## barium ferroniobate (#123)
WC results
remark: not the ground state
density of states within about 0.2 eV of the Fermi level: 0.260 states/eV per atom
spin polarisation near the Fermi level: -44.62 %
largest spin moment on one atom: 3.420 μB

## Ca2MnVO6 (#123)
DFT-PBE results
density of states within about 0.2 eV of the Fermi level: 0.213 states/eV per atom
spin polarisation near the Fermi level: -30.26 %
largest spin moment on one atom: 2.702 μB

## GaP (P-6m2)
DFT-PBEsol results
density of states within about 0.2 eV of the Fermi level: 0.380 states/eV per atom
mean Fermi velocity: 10.78 10⁵ m/s
energy relative to the wurtzite structure: 480.7 meV/atom

## TaWS3Se (#156), +1% biaxial strain in the (0001) plane, other dimensions held
DFT-PBE results
density of states within about 0.2 eV of the Fermi level: 0.409 states/eV per atom

## YFeS3 (#221)
DFT-PBE results
density of states within about 0.2 eV of the Fermi level: 0.797 states/eV per atom
spin polarisation near the Fermi level: -68.84 %

## TaSiAs (#129), -0.5% biaxial strain in the (001) plane
DFT-r2SCAN results
density of states within about 0.2 eV of the Fermi level: 0.228 states/eV per atom
energy relative to the unstrained cell: 0.932 meV/atom
mean in-plane stress, positive in tension: -1.838 GPa

## PdCd2 (#140)
DFT-PBEsol results
remark: doubtful
density of states within about 0.2 eV of the Fermi level: 0.258 states/eV per atom

## titanium disulphide (#164), -1.5% biaxial strain in the (0001) plane
r²SCAN+rVV10 results
density of states within about 0.2 eV of the Fermi level: 0.083 states/eV per atom
energy relative to the unstrained cell: 5.250 meV/atom
mean in-plane stress, positive in tension: -2.808 GPa